Compound & Symmetry & System & Functional & Remark & Result \\
\hline
Al$_{2}$GaYN$_{4}$ & P$\bar{4}$2m, #111 & -1% strain applied along the [001] axis & DFT (PBEsol) & - & hole conductivity effective mass (directional harmonic mean) 1.775 mₑ; strain-induced change in total energy 0.426 meV per atom; uniaxial stress (+ tensile, − compressive) -1.049 GPa \\
rock-salt SrS & Fm-3m & +2% uniaxial strain along [001] & r2SCAN meta-GGA & - & hole conductivity effective mass (directional harmonic mean) 0.570 mₑ; strain-induced change in total energy 3.594 meV per atom; uniaxial stress (+ tensile, − compressive) 2.008 GPa \\
Sn$_{2}$ZnMgO$_{6}$ & R3, #146 & - & DFT (PBE) & - & hole conductivity effective mass (directional harmonic mean) 2.174 mₑ \\
GeSSe & - & ultrathin sheet, at the lattice parameters of SnSSe & DFT (PBEsol) & - & hole conductivity effective mass (directional harmonic mean) 0.416 mₑ \\
Sn$_{2}$SSe$_{3}$ & P2/m, #10 & - & PBE+D3(BJ) & - & hole conductivity effective mass (directional harmonic mean) 0.671 mₑ \\
AlGaCu$_{2}$S$_{4}$ & I$\bar{4}$, #82 & (001) in-plane biaxial strain of +2.25% & vdW-DF2 & - & hole conductivity effective mass (directional harmonic mean) 0.558 mₑ; strain-induced change in total energy 5.124 meV per atom; average in-plane stress (σ$_{xx}$ + σ$_{yy}$)/2 (tensile > 0) 1.695 GPa \\
Al$_{2}$PAs & P3m1, #156 & - & GLLB-SC & - & hole conductivity effective mass (directional harmonic mean) 0.388 mₑ \\
TiPbSr$_{2}$O$_{6}$ & P4/mmm, #123 & - & mBJ & doubtful & hole conductivity effective mass (directional harmonic mean) 0.552 mₑ \\
Mo$_{3}$WS$_{8}$ & Pmm2, #25 & - & DFT-LDA & - & hole conductivity effective mass (directional harmonic mean) 0.757 mₑ \\
GaIn$_{3}$P$_{4}$ & Pmm2, #25 & +3% (001) biaxial strain, out-of-plane dimension fixed & r2SCAN meta-GGA & - & hole conductivity effective mass (directional harmonic mean) 0.158 mₑ \\
InGa6AlN8 & Cm & - & PBEsol+D3(BJ) & - & hole conductivity effective mass (directional harmonic mean) 0.516 mₑ \\
Ti$_{2}$SrGeO$_{6}$ & P4/mmm, #123 & - & r2SCAN meta-GGA & doubtful & hole conductivity effective mass (directional harmonic mean) 1.295 mₑ \\
Ba$_{2}$NI & R$\bar{3}$m, #166 & - & DFT-LDA & - & hole conductivity effective mass (directional harmonic mean) 1.406 mₑ \\
Au2BiAsO8 & C2 & +1% uniaxial strain along [100] & DFT (PBE) & - & hole conductivity effective mass (directional harmonic mean) 4.211 mₑ; strain-induced change in total energy 0.207 meV per atom; uniaxial stress (+ tensile, − compressive) 0.313 GPa \\
ZnCd$_{4}$Te$_{5}$ & Imm2, #44 & (001) in-plane biaxial strain of -4.5% & DFT (PBE) & - & hole conductivity effective mass (directional harmonic mean) 0.140 mₑ; strain-induced change in total energy 19.90 meV per atom; average in-plane stress (σ$_{xx}$ + σ$_{yy}$)/2 (tensile > 0) -2.116 GPa \\
TaSbV$_{2}$O$_{10}$ & P4, #75 & (001) in-plane biaxial strain of +1.6% & DFT (PBEsol) & doubtful & hole conductivity effective mass (directional harmonic mean) 1.783 mₑ \\
rock-salt MgSe & Fm-3m & - & GLLB-SC & - & hole conductivity effective mass (directional harmonic mean) 0.435 mₑ \\
lutetium(III) phosphate & I4$_{1}$/amd, #141 & at the lattice parameters of LuVO$_{4}$ & DFT (PBEsol) & doubtful & hole conductivity effective mass (directional harmonic mean) 2.886 mₑ \\
Hf$_{2}$GeSiO$_{8}$ & I$\bar{4}$, #82 & (110) in-plane biaxial strain of -2.4% & DFT (PBEsol) & doubtful & hole conductivity effective mass (directional harmonic mean) 4.088 mₑ; strain-induced change in total energy 14.54 meV per atom \\
AgNaCl$_{2}$ & P3m1, #156 & - & DFT (PBE) & doubtful & hole conductivity effective mass (directional harmonic mean) 1.550 mₑ \\
InSc$_{4}$Y$_{2}$N$_{7}$ & Cm, #8 & -2.25% strain applied along the [100] axis & DFT-LDA & - & hole conductivity effective mass (directional harmonic mean) 0.513 mₑ; strain-induced change in total energy 6.491 meV per atom; uniaxial stress (+ tensile, − compressive) -7.794 GPa \\
ZrGe$_{2}$SiO$_{8}$ & P3m1, #156 & - & r2SCAN meta-GGA & - & hole conductivity effective mass (directional harmonic mean) 2.063 mₑ \\
Pb$_{2}$Cs$_{2}$Cl$_{3}$Br$_{3}$ & P$\bar{4}$m2, #115 & - & DFT (PBE) & - & hole conductivity effective mass (directional harmonic mean) 0.193 mₑ \\
AsI3 & R-3 & - & rev-vdW-DF2 & - & hole conductivity effective mass (directional harmonic mean) 0.952 mₑ \\
InLiCs$_{2}$Cl$_{6}$ & R$\bar{3}$m, #166 & - & DFT (PBE) & - & hole conductivity effective mass (directional harmonic mean) 1.960 mₑ \\
cobalt sulfoantimonide & P2$_{1}$3, #198 & - & DFT (PBEsol) & - & hole conductivity effective mass (directional harmonic mean) 0.481 mₑ \\
ZnHgSe$_{2}$ & P3m1, #156 & - & TASK & - & hole conductivity effective mass (directional harmonic mean) 0.259 mₑ \\
beta-AlGaO$_{3}$ & - & - & DFT (PBE) & - & hole conductivity effective mass (directional harmonic mean) 4.553 mₑ \\
cubic tungstia & - & +1.5% (110) biaxial strain, out-of-plane dimension fixed & DFT (PBEsol) & doubtful & hole conductivity effective mass (directional harmonic mean) 1.727 mₑ \\
hafnium zirconate & Pmmn, #59 & (001) in-plane biaxial strain of -3% & revTPSS & - & hole conductivity effective mass (directional harmonic mean) 1.071 mₑ \\
Hg$_{3}$MgGe$_{2}$Se$_{8}$ & C2, #5 & - & r2SCAN meta-GGA & doubtful & hole conductivity effective mass (directional harmonic mean) 0.298 mₑ \\
spinel CdAl2O4 & Fd-3m & +1.6% uniaxial strain along [001] & DFT-LDA & - & hole conductivity effective mass (directional harmonic mean) 0.945 mₑ; strain-induced change in total energy 0.914 meV per atom; uniaxial stress (+ tensile, − compressive) 1.810 GPa \\